crystal	theory	remark	result
isolated Au atom adsorbed at the B-type ledge of Ru(0001) (triangular microfacet geometry)	transition-state theory on PBEsol	the same calculation in r2SCAN+rVV10 missed its lab check on barriers; only a scale, as the barrier is under 3 kT	rate per path of hopping on the terrace (250 °C) 6.8e+10 s⁻¹; rate per path of hopping on the terrace (400 °C) 1.3e+11 s⁻¹
a single Rh adatom at an A step (with a square microfacet) of Pd(111)	transition-state theory on PBEsol	the same calculation in r2SCAN+rVV10 missed its lab check on barriers; the adatom is metastable, as it's lower once it enters or rearranges the surface; only a scale, as the barrier is under 3 kT	rate per path of hopping on the terrace (100 °C) 1.8e+11 s⁻¹; rate per path of hopping on the terrace (250 °C) 3.7e+11 s⁻¹; rate per path of hopping on the terrace (400 °C) 5.5e+11 s⁻¹
a single Mg adatom at a close-packed step of Au(100)	transition-state theory on PBEsol with r2SCAN+rVV10's prefactor	the same calculation in r2SCAN+rVV10 missed its lab check on barriers	rate per path of hopping on the terrace (25 °C) 15 s⁻¹; rate per path of hopping on the terrace (100 °C) 3200 s⁻¹; rate per path of hopping on the terrace (250 °C) 1.5e+06 s⁻¹; rate per path of hopping on the terrace (400 °C) 4.4e+07 s⁻¹
single magnesium adatom at an A-type step, with its square microfacet, on Al(111)	transition-state theory on PBEsol with r2SCAN+rVV10's prefactor	the same calculation in r2SCAN+rVV10 missed its lab check on barriers; only a scale, as the barrier is under 3 kT	rate per path of hopping on the terrace (25 °C) 8e+11 s⁻¹; rate per path of hopping on the terrace (100 °C) 9.1e+11 s⁻¹; rate per path of hopping on the terrace (250 °C) 1e+12 s⁻¹; rate per path of hopping on the terrace (400 °C) 1.1e+12 s⁻¹
single bismuth adatom at an A-type step, with its square microfacet, on Hf(0001)	transition-state theory on RPBE with PBEsol's prefactor	the same calculation in r2SCAN+rVV10 missed its lab check on barriers; the slab's magnetism may be an artefact	rate per path of hopping on the terrace (25 °C) 1.5e+10 s⁻¹; rate per path of hopping on the terrace (100 °C) 3.5e+10 s⁻¹
a single Sn adatom at a close-packed step of Rh(100)	transition-state theory on RPBE with PBEsol's prefactor	the same calculation in r2SCAN+rVV10 missed its lab check on barriers	rate per path of hopping on the terrace (25 °C) 48 s⁻¹; rate per path of hopping on the terrace (100 °C) 7000 s⁻¹; rate per path of hopping on the terrace (250 °C) 2e+06 s⁻¹; rate per path of hopping on the terrace (400 °C) 4.7e+07 s⁻¹
single magnesium adatom at a close-packed step of W(110)	transition-state theory on r2SCAN+rVV10	this method missed its lab check on barriers; the slab's magnetism may be an artefact	rate per path of hopping on the terrace (25 °C) 1.7e+08 s⁻¹; rate per path of hopping on the terrace (100 °C) 1.2e+09 s⁻¹; rate per path of hopping on the terrace (250 °C) 1.2e+10 s⁻¹; rate per path of hopping on the terrace (400 °C) 4.1e+10 s⁻¹
a single Pt adatom at a close-packed step of Ni(100)	transition-state theory on RPBE	the same calculation in r2SCAN+rVV10 missed its lab check on barriers; the search for paths was incomplete; a saddle lies slightly off the traced path	rate per path of hopping on the terrace (25 °C) 0.00057 s⁻¹; rate per path of hopping on the terrace (100 °C) 0.78 s⁻¹; rate per path of hopping on the terrace (250 °C) 2900 s⁻¹; rate per path of hopping on the terrace (400 °C) 280000 s⁻¹
isolated Au atom adsorbed at the B-type ledge of Zr(0001) (triangular microfacet geometry)	transition-state theory on RPBE with PBEsol's prefactor	the same calculation in r2SCAN+rVV10 missed its lab check on barriers; the program warned about an electronic state; the slab's magnetism may be an artefact; only a scale, as the barrier is under 3 kT	rate per path of hopping on the terrace (250 °C) 7.6e+10 s⁻¹; rate per path of hopping on the terrace (400 °C) 1.4e+11 s⁻¹
isolated Ir atom adsorbed at the B-type ledge of Pt(111) (triangular microfacet geometry)	transition-state theory on PBEsol	the same calculation in r2SCAN+rVV10 missed its lab check on barriers; functionals disagree on its spin	rate per path of hopping on the terrace (25 °C) 5.3e+07 s⁻¹; rate per path of hopping on the terrace (100 °C) 4.5e+08 s⁻¹; rate per path of hopping on the terrace (250 °C) 5.3e+09 s⁻¹; rate per path of hopping on the terrace (400 °C) 2.1e+10 s⁻¹
single palladium adatom at a close-packed step of Mo(110)	transition-state theory on RPBE with r2SCAN+rVV10's prefactor	the same calculation in r2SCAN+rVV10 missed its lab check on barriers	rate per path of hopping on the terrace (25 °C) 200000 s⁻¹; rate per path of hopping on the terrace (100 °C) 4.8e+06 s⁻¹; rate per path of hopping on the terrace (250 °C) 1.8e+08 s⁻¹; rate per path of hopping on the terrace (400 °C) 1.3e+09 s⁻¹
a single Cu adatom at an A step (with a square microfacet) of Os(0001)	transition-state theory on RPBE with r2SCAN+rVV10's prefactor	the same calculation in r2SCAN+rVV10 missed its lab check on barriers	rate per path of hopping on the terrace (25 °C) 1.6e+10 s⁻¹; rate per path of hopping on the terrace (100 °C) 4.3e+10 s⁻¹
single silver adatom at a close-packed step of Nb(110)	transition-state theory on r2SCAN+rVV10 with PBEsol's prefactor	this method missed its lab check on barriers; the program warned about an electronic state; the slab's magnetism may be an artefact	rate per path of hopping on the terrace (25 °C) 3.3e+07 s⁻¹; rate per path of hopping on the terrace (100 °C) 2.7e+08 s⁻¹; rate per path of hopping on the terrace (250 °C) 2.9e+09 s⁻¹; rate per path of hopping on the terrace (400 °C) 1.1e+10 s⁻¹
single indium adatom at a close-packed step of Cu(100)	transition-state theory on PBEsol with r2SCAN+rVV10's prefactor	the same calculation in r2SCAN+rVV10 missed its lab check on barriers	rate per path of hopping on the terrace (25 °C) 5.5e+07 s⁻¹; rate per path of hopping on the terrace (100 °C) 4.6e+08 s⁻¹; rate per path of hopping on the terrace (250 °C) 5.1e+09 s⁻¹; rate per path of hopping on the terrace (400 °C) 1.9e+10 s⁻¹
single Ir adatom at a B step (with a triangular microfacet) of fcc Co(111)	transition-state theory on r2SCAN+rVV10 with RPBE's prefactor	this method missed its lab check on barriers; the adatom is metastable, as it's lower once it enters or rearranges the surface; only a scale, as the barrier is under 3 kT	rate per path of hopping on the terrace (25 °C) 2.8e+11 s⁻¹; rate per path of hopping on the terrace (100 °C) 4.1e+11 s⁻¹; rate per path of hopping on the terrace (250 °C) 6.3e+11 s⁻¹; rate per path of hopping on the terrace (400 °C) 8e+11 s⁻¹
single antimony adatom at a close-packed step of Ag(100)	transition-state theory on r2SCAN+rVV10	this method missed its lab check on barriers	rate per path of hopping on the terrace (25 °C) 0.12 s⁻¹; rate per path of hopping on the terrace (100 °C) 57 s⁻¹; rate per path of hopping on the terrace (250 °C) 62000 s⁻¹; rate per path of hopping on the terrace (400 °C) 3e+06 s⁻¹